Calculated properties

When the etch step (*N)2(*NH)SiH + H2O(g) → (*N)(*NH)SiH(OH) + *NH (H2O breaking the Si-N back bond (to *N)) on β-Si3N4(0001) with 6.0 Si-H and 6.0 NH per nm² (periodic slab with a lateral area of 1.50 nm²) is calculated with RPBE//r2SCAN+rVV10 (remark: not checked against measurements), the ΔE_ads prior to reaction (< 0 when bound) is 0.04 eV, the E_rxn (product minus isolated reactants) is 1.27 eV and the reaction energy E_rxn of product formation at the best site located, referenced to infinitely separated reactants is 0.27 eV.

When the reaction O-Al(OH)(OiPr)* + H2O → O-Al(OH)2* + iPrOH (co-reactant's ligand exchange; following O-H* + AlMe2(OiPr) → O-AlMe(OiPr)* + CH4 and then O-AlMe(OiPr)* + H2O → O-Al(OH)(OiPr)* + CH4; the grafted Al is bonded to one O and one OH of the surface) on α-cristobalite SiO2(101) surface with 4.9 single silanol groups/nm² (periodic cell with a 1.63 nm² cross section) is calculated with HSE06-D3(BJ)//r2SCAN+rVV10 with a CCSD(T) cluster correction (remark: not checked against measurements), the ΔE_ads of the pre-reaction complex (negative when bound) is -0.88 eV, the net energy change from isolated reactants to isolated products is 0.19 eV, the reaction energy from isolated reactants to adsorbed products (before desorption) is -0.69 eV and the E_des of the gas-phase product is 0.88 eV.

When the etch step (*Ge)SiI3 + H(g) → *Ge• + SiHI3(g) (H• breaking the last Si-Ge back bond, from the Si side) on Ge(111), with one H on each top Ge atom (1.25 nm² cell) is calculated with RPBE//r2SCAN+rVV10 (remark: not checked against measurements), the ΔE_ads prior to reaction (< 0 when bound) is 0.08 eV, the net energy change from isolated reactants to isolated products is -1.94 eV, the reaction energy from separated reactants to adsorbed products is -1.73 eV and the desorption energy E_des of the volatile product is -0.21 eV.